slab model of the monoclinic ZrO2 (-111) surface (P21/c, free-standing, 3 cation layers), H2O coverage of 4 per 44 Å² on each side
functional: PBEsol on r²SCAN+rVV10 geometries
remark: not checked against measurements; some molecules are loosely bound and turn easily; sensitive to the arrangement of H
absolute vacuum-level difference between the two surfaces: 0.92 eV

slab model of the monoclinic HfO2 (100) surface (P21/c, free-standing, 6 cation layers), H2O coverage of 4 per 27 Å² on each side
functional: r²SCAN on r²SCAN+rVV10 geometries
remark: not checked against measurements; some molecules are loosely bound and turn easily; sensitive to the arrangement of H
absolute vacuum-level difference between the two surfaces: 0.01 eV